Simulation summary

LAK on r²SCAN geometries run on a-InGaZnO4 cooled at a rate of 3 × 10¹² K/s, In atom (neighbours O at 2.05, 2.09, 2.18, 2.21 and 2.30 Å; nearest metal In at 3.32 Å; 5.6 Å from the defect) at an O vacancy (charge +1; the missing O was bonded to 2 In and 1 Zn; nearest metals In at 2.0 Å, In at 2.1 Å, Zn at 2.1 Å, Ga at 2.9 Å and Zn at 3.4 Å) (remark: a learned potential made the glass; this form is never the stable one in HSE06) finished: s-orbital spin population in the atom's PAW sphere = 0.004 electrons, p-orbital spin population in the atom's PAW sphere = 0.003 electrons, local d spin magnetization in the PAW sphere = 0.001 electrons